At the r2SCAN+rVV10 level, wurtzite AlN alloyed with Mg and Ge at 8.33% and 8.33% of the cation sites, respectively (stress-free, Al40Mg4Ge4N48 SQS supercell, one configuration) shows an effective coordination number of N of 3.9 and a mean bond length of N of 1.895 Å.
According to r2SCAN+rVV10, wz-Ga0.75Sc0.25N with a cation-site B concentration of 2.08% (stress-free, Ga35Sc12BN48 SQS supercell, one configuration) has an effective coordination number of N of 3.8 and a mean bond length of N of 1.961 Å.